Calculated properties

When the nickel ruthenium silicide Ni5Ru3Si12 in No. 21 is calculated with mTASK, the electronic density of states near the Fermi level (within about 0.4 eV) is 0.409 states/eV per atom.